## monoclinic HfO$_2$(001) sandwiched between Ti$_3$AlC(001) electrodes, F on O's site (2.7 Å into the monoclinic HfO2(001) from the electrode's outer plane; nearest its centre are F at 0.0 Å, Hf at 2.1 Å and Hf at 2.1 Å) in a stack
PBEsol on r2SCAN geometries results
remark: atoms' shifts narrowly missed their lab check; one small model of the interface; atoms move off their sites; the stack's own moments are left out
initial-state Hf 4f core-level shift (CLS) in binding energy due to the defect for a single atom at 2.1 Å from its centre (lower in value of 2 inequivalent sites there): -0.22 eV
change in Hf 4f binding energy on introducing the defect (initial-state model, single atom, higher in value of 2 kinds of site 2.1 Å from the defect centre): 0.09 eV
defect-induced initial-state O 1s core-level shift for one atom 2.5 Å from the defect center: -0.44 eV
defect-induced initial-state O 1s core-level shift for one atom 2.6 Å from the defect center: -0.19 eV
initial-state O 1s core-level shift (CLS) in binding energy due to the defect for a single atom at 2.9 Å from its centre (lower in value of 2 inequivalent sites there): -0.04 eV
change in O 1s binding energy on introducing the defect (initial-state model, single atom, higher in value of 2 kinds of site 2.9 Å from the defect centre): 0.18 eV

## amorphous HfO2 on amorphous InGaZnO4, Ga vacancy with added 2 H (charge +2; spin moment 1 μB; 2.3 Å into the amorphous InGaZnO4 from the interface; nearest its centre are O at 1.7 Å, O at 2.0 Å and H at 2.3 Å) in a stack
PBEsol on HSE06 geometries results
remark: atoms' shifts narrowly missed their lab check; one small model of the interface; includes a wider rearrangement of the stack; atoms move off their sites
defect-induced initial-state Hf 4f core-level shift for one atom 5.9 Å from the defect center: 0.31 eV

## m-HfO$_2$(001)/a-SiO$_2$ heterostructure, O vacancy (charge 0; 5.9 Å into the monoclinic HfO2 from the interface; nearest its centre are Hf at 2.0 Å, Hf at 2.0 Å and Hf at 2.1 Å) in a stack
PBEsol on HSE06 geometries results
remark: atoms' shifts narrowly missed their lab check; one small model of the interface
initial-state contribution to the defect-induced Hf 4f binding-energy shift ΔE$_B$, averaged over 2 atoms at a distance of 2.0 Å from the defect center: 0.00 eV
defect-induced initial-state Hf 4f core-level shift for one atom 2.1 Å from the defect center: -0.26 eV
defect-induced initial-state O 1s core-level shift for one atom 2.4 Å from the defect center: 0.21 eV
defect-induced initial-state O 1s core-level shift for one atom 2.6 Å from the defect center: 0.11 eV
initial-state contribution to the defect-induced O 1s binding-energy shift ΔE$_B$, averaged over 2 atoms at a distance of 2.7 Å from the defect center: 0.10 eV
defect-induced initial-state O 1s core-level shift for one atom 2.8 Å from the defect center: 0.06 eV